compound, symmetry, case, functional, remark, result
TiTaWRu, P4mm, -, r²SCAN, -, average volume per atom 15.7 Å^3/atom
YSbO4, P21/c, -, r²SCAN, -, average volume per atom 13.0 Å^3/atom
K4Na2Li2TeSe3, Fmm2, -, r²SCAN, -, crystallographic density Dx 2.835 g/cm3; average nearest-neighbour interatomic distance 3.001 Å; unit-cell edge length a 9.442 Å; lattice parameter b 9.476 Å; c-axis lattice parameter 15.21 Å; mean Te–neighbor distance (4 nearest neighbors) 2.960 Å
CuPdIn, C2/m, -, MACE-MPA-0 (machine-learned potential), -, average volume per atom 16.2 Å^3/atom
KLi2BN2, I4/mmm, -, r²SCAN, -, conduction-band effective mass 0.51 m_e
MgNi2Al, Fm-3m, -, SG4, without LO-TO splitting, highest optical phonon frequency at Γ 350 cm^-1
MgSc2Te4, R-3m, -, PET-MAD-S 1.6+D3(BJ) (machine-learned potential), -, C44 13.86 GPa; νH 0.242
CdSn2ZnTe4, C2/m, -, PBEsol, without LO-TO splitting, highest optical phonon frequency at Γ 133 cm^-1
NbVMo2, P4/mmm, -, MACE-MPA-0 (machine-learned potential), -, average volume per atom 15.8 Å^3/atom
ZrAuAl, P-6m2, -, rev-vdW-DF2, -, electronic density of states near the Fermi level (within about 0.4 eV) 0.584 states/eV per atom
NbSiSb, P4/nmm, -, r²SCAN, -, average volume per atom 18.3 Å^3/atom
GaAlN2, P4/nmm, +1.5% shear strain between [110] and [001], PET-MAD-S 1.6 (machine-learned potential), -, strain energy 1.603 meV/atom; τ_shear 3.855 GPa
CsTlIn2Br4, P2/m, -, PBEsol, -, bulk modulus K 19 GPa
Ge2BiSbTe5, Cm, -, PET-MAD-S 1.6 (machine-learned potential), without LO-TO splitting, highest optical phonon frequency at Γ 172 cm^-1
Rb3MoO3F3, R3, -, PBEsol, -, lowest Γ-point phonon frequency excluding acoustic modes (imaginary reported as negative) 62.61 cm^-1
Au2InZn3, P-4m2, -, PBEsol, -, bulk modulus K 92 GPa
TaNbMo2, Fm-3m, -, rMS-RPBEl, doubtful, electronic density of states near the Fermi level (within about 0.2 eV) 0.615 states/eV per atom
Y2Pt2Zn, Immm, -, PBEsol, -, bulk modulus K 122 GPa
MgY3C, Pm-3m, -, PBEsol, -, electronic density of states near the Fermi level (within about 0.2 eV) 1.387 states/eV per atom
K2CaMgF6, Fm-3m, at the lattice parameters of Rb2CaMgF6, HSE06, -, calculated E_gap 8.75 eV
Ni6GeAs, P4/mmm, -, PBEsol, -, C33 311.8 GPa; C44 101.0 GPa; νH 0.319; longitudinal wave velocity of the polycrystalline aggregate 5.945 km/s; transverse acoustic velocity vT in polycrystalline form 3.067 km/s; Debye temperature (elastic) 459.7 K
La5YAu4Ga2, I4mm, -, PBEsol, -, C44 23.11 GPa; νH 0.366; longitudinal wave velocity of the polycrystalline aggregate 3.223 km/s; transverse acoustic velocity vT in polycrystalline form 1.480 km/s; Debye temperature (elastic) 169.7 K
ZrAgGa, I4mm, -, MACE-MPA-0 (machine-learned potential), -, formation energy from the elements -0.25 eV/atom
TlInZnSiTe4, I222, +0.5% axial strain in the [100] direction, HISS, -, "calculated smallest valence-to-conduction band gap at the same k-point 0.696 eV; strain energy 0.145 meV/atom; σ (uniaxial, tension positive) 0.297 GPa"
K2NaH2F, Cm, -, GW (G0W0@r2SCAN), -, calculated smallest valence-to-conduction band gap at the same k-point 6.450 eV
Mg4ZnS2Se3, Imm2, +1.5% biaxial strain in the (001) plane, PBEsol, -, lowest Γ-point phonon frequency excluding acoustic modes (imaginary reported as negative) 52.26 cm^-1; mean electronic dielectric constant ε∞ 4.927; mean long-wavelength refractive index 2.220
Ca4MgS5, Immm, -, HSE06, -, calculated E_gap 3.52 eV
Ti2Mo2S5Te3, P3m1, +0.75% axial strain in the [1-100] direction, r2SCAN+D3(BJ), doubtful: two programs disagree under rVV10, c-axis lattice parameter 25.81 Å
AuNiO2, P63/mmc, at the lattice parameters of AuRhO2, r²SCAN, -, net spin moment 0.25 μB/atom
Rh2PdAuNi4Ge4, I4mm, +1.6% biaxial strain in the (001) plane, r²SCAN, -, lowest Γ-point phonon frequency excluding acoustic modes (imaginary reported as negative) 63.33 cm^-1
RbAg2RhF6, R-3, +0.8% equibiaxial strain in (11-20), HSE06, -, calculated E_gap 3.63 eV
HfTiO4, I41/amd, -, PBEsol+DMFT, -, maximum long-time d-shell magnetic moment in the paramagnetic phase 0.022 Bohr magnetons; maximum instantaneous local moment of a d shell 1.219 Bohr magnetons